Computed values

At the r2SCAN level, a neutral missing barium atom in BaZn₂Si₂O₇ (space group No. 63) (Ba-rich chemical potentials) shows an E_form of 11.12 eV.

According to r2SCAN+rVV10, a neutral missing cadmium atom in wurtzite CdSe (Cd-rich chemical potentials) has an E_form of 3.78 eV.

At the r2SCAN level, a neutral Mo vacancy in La2MoO6 (space group I41/acd) (Mo-rich) shows an E_form of 10.99 eV.

According to r2SCAN, a neutral missing calcium atom in brownmillerite-type Ca₂Al₂O₅ (Ca-rich chemical potentials) has an E_form of 8.65 eV.

According to r2SCAN, a neutral missing cobalt atom in TiNiSi-type MnCoGe (Co-rich chemical potentials) has an E_form of 0.89 eV.

At the r2SCAN level, a neutral Cu vacancy in Ca2CuO3 (space group Immm) (Cu-rich) shows an E_form of 1.76 eV.

At the r2SCAN level, a neutral Si vacancy in HfCuSi2 (space group P4/nmm) (site 2c at 0.25 0.25 0.83, Si-rich) shows an E_form of 2.02 eV.

According to r2SCAN, a neutral Y vacancy in Heusler YAu2In (space group Fm-3m) (Y-rich) has an E_form of 2.86 eV.

According to r2SCAN, a neutral missing gallium atom in GaTa₄Se₈ (space group No. 216) (Ga-rich chemical potentials) (remark: Another defect let the crystal relax to a form that is 6 meV per atom lower, so the crystal may be unstable, though in a metal so small a gain may come from the sampling of k-points) has an E_form of 0.78 eV.

At the r2SCAN level, a neutral missing calcium atom in nordenskiöldine (CaSn(BO₃)₂) (Ca-rich chemical potentials) shows an E_form of 12.02 eV.

According to r2SCAN, a neutral missing erbium atom in monoclinic KErW₂O₈ (Er-rich chemical potentials) has an E_form of 15.28 eV.

According to r2SCAN, a neutral V vacancy in V5Mo4Mn (space group P4/mmm) (site 2g at 0 0 0.4, V-rich) has an E_form of 3.25 eV.

At the r2SCAN level, a neutral missing selenium atom in Ti₃Se₄ (space group No. 12) (4i site at (0.37, 0, 0.03), Se-rich conditions) shows an E_form of 3.78 eV.

At the r2SCAN level, a neutral missing thulium atom in TmBe₁₃ (space group No. 226) (Tm-rich chemical potentials) shows an E_form of 5.05 eV.

According to r2SCAN, a neutral Cr vacancy in AgCrTiS4 (space group I212121) (Cr-rich) has an E_form of 4.32 eV.

According to r2SCAN, a neutral missing lanthanum atom in La₃CuGeS₇ (space group No. 173) (La-rich chemical potentials) has an E_form of 9.43 eV.

At the r2SCAN level, a neutral missing sodium atom in beta-NaHSO₄ (Na-rich chemical potentials) shows an E_form of 6.15 eV.

At the r2SCAN+rVV10 level, a neutral missing selenium atom in ordered GeSe₀.₇₅S₀.₂₅ (space group No. 2) (2i site at (0.3, 0.81, 0.85), Se-rich conditions) shows an E_form of 2.40 eV.

At the r2SCAN level, a neutral missing rhodium atom in γ-Rh₂Zn₁₁ (Rh-rich chemical potentials) shows an E_form of 1.92 eV.

According to r2SCAN, a neutral missing nickel atom in Sc₃NiSi₃ (space group No. 12) (Ni-rich chemical potentials) has an E_form of 2.15 eV.

According to r2SCAN, a neutral missing tantalum atom in CaTa₂O₆ (space group No. 62) (Ta-rich chemical potentials) has an E_form of 15.58 eV.

According to r2SCAN, a neutral missing selenium atom in Sr₃SeF₃ (space group No. 148) (Se-rich chemical potentials) has an E_form of 5.03 eV.

At the r2SCAN level, a neutral missing oxygen atom in ordered Hf₀.₇₅Ti₀.₂₅O₂ (space group No. 121) (8i site at (0.22, 0.22, 0.41), O-rich conditions) shows an E_form of 6.00 eV.

At the r2SCAN level, a neutral missing niobium atom in Nb₄Cr₂Si₅ (space group No. 72) (Wyckoff position 8j (0.24, 0.44, 0), Nb-rich limit) shows an E_form of 2.33 eV.